Calculations on the aqueous cleavage of the Si-O bond of SiF3-OSiH3 (a cluster model of SiO2) by F⁻ (4 further explicit waters, etchant at 1 mol/L, associative path) with PBE0-D3(BJ)/SMD//B3LYP-D4 (remark: this method missed its lab check) yield a Gibbs free energy barrier at 25 °C (largest rise from the reactants or any preceding minimum) of 34.1 kJ/mol and a log₁₀(k_TST/s⁻¹) per bond (25 °C, [etchant] = 1 M) of 6.8.
With ωB97M-V/SMD//B3LYP-D4, we obtain for Si–Si bond scission in SiH₃-SiH₃ (Si cluster model) by aqueous HF₂⁻ (extra explicit waters: 6, etchant: 1 M, mechanism: associative, path: alternative to the lowest found) (remark: this method missed its lab check) a Gibbs free energy barrier at 25 °C (largest rise from the reactants or any preceding minimum) of 106.7 kJ/mol.
With r2SCAN-D4/SMD//B3LYP-D4, we obtain for the cleavage of the Zr–O bond by H₃PO₄ in water for the Zr(OH)F₂-OZr(OH)₃ cluster model of ZrO₂ (3 additional explicit H₂O, etchant at 1 mol L⁻¹, path starting with binding of the new group at the metal center) (remark: this method missed its lab check; the metal has fewer neighbors than in many solids, so may react far more easily than its film; the metal may hold too few waters; ωB97M-V's barriers on metals are below measured ones; forms with a further bridge, which can be much lower, were left out) a Gibbs free energy barrier at 25 °C (largest rise from the reactants or any preceding minimum) of 50.4 kJ/mol and a log₁₀(k_TST/s⁻¹) per bond (25 °C, [etchant] = 1 M) of 4.0.
Calculations on aqueous germanium–germanium bond oxidation in the Ge(GeH₃)₂(OH)–GeH₃ cluster model of Ge with ClO⁻ as the oxidant (one-step oxidation pathway at c_etchant = 1 M, model with 3 additional explicit H₂O) with PBE0-D3(BJ)/SMD//B3LYP-D4 (remark: this method missed its lab check; only the oxidant's O transfer was searched, and its Cl transfer may be much faster; ωB97M-V's barriers for Ge and SiGe are far above those from measured etch rates) yield a Gibbs free energy barrier at 25 °C (largest rise from the reactants or any preceding minimum) of 81.4 kJ/mol and a log₁₀(k_TST/s⁻¹) per bond (25 °C, [etchant] = 1 M) of -1.5.
Calculations on the aqueous cleavage of the Sn-O bond of Sn(OH)3-OZn(OH)(H2O)2 (a cluster model of an oxide of In, Ga, Zn or Sn, such as IGZO or ITO) by oxalic acid (3 further explicit waters, etchant at 1 mol/L, an alternative to the lowest path found, a path on which the metal first binds the new group) with PBE0-D3(BJ)/SMD//B3LYP-D4 (remark: this method missed its lab check; the metal has fewer neighbors than in many solids, so may react far more easily than its film; the metal may hold too few waters; ωB97M-V's barriers on metals are below measured ones; forms with a further bridge, which can be much lower, were left out) yield a Gibbs free energy barrier at 25 °C (largest rise from the reactants or any preceding minimum) of 40.3 kJ/mol.
Calculations on OH⁻ attack, with N(CH₃)₄⁺ present, on the Si-O bond of the BSG cluster Si(OH)₃-OB(OH)₂ in water (associative route in 1 M pre-associated etchant with 3 extra explicit solvent waters) with PBE0-D3(BJ)/SMD//B3LYP-D4 (remark: this method missed its lab check) yield a Gibbs free energy barrier at 25 °C (largest rise from the reactants or any preceding minimum) of 59.4 kJ/mol and a per-bond log10 TST rate (rate in s⁻¹) for 1 M preassociated etchant at T = 25 °C of 2.4.
Calculations on the cleavage of the Hf–O bond by aqueous HF₂⁻ in the HfF₃-OHf(OH)₃ cluster model of HfO₂ (3 additional explicit H₂O, etchant at 1 mol L⁻¹, path starting with binding of the new group at the metal center) with PBE0-D3(BJ)/SMD//B3LYP-D4 (remark: this method missed its lab check; the metal has fewer neighbors than in many solids, so may react far more easily than its film; the metal may hold too few waters; ωB97M-V's barriers on metals are below measured ones; forms with a further bridge, which can be much lower, were left out) yield a Gibbs free energy barrier at 25 °C (largest rise from the reactants or any preceding minimum) of 60.0 kJ/mol and a log₁₀(k_TST/s⁻¹) per bond (25 °C, [etchant] = 1 M) of 2.3.
Calculations on Si–Si bond scission in SiH₂(OH)-SiH₃ (Si cluster model) by aqueous F⁻ in the presence of NH₄⁺ (associative route in 1 M pre-associated etchant with 3 extra explicit solvent waters) with r2SCAN-D4/SMD//B3LYP-D4 (remark: this method missed its lab check) yield a Gibbs free energy barrier at 25 °C (largest rise from the reactants or any preceding minimum) of 57.0 kJ/mol and a per-bond log10 TST rate (rate in s⁻¹) for 1 M preassociated etchant at T = 25 °C of 2.8.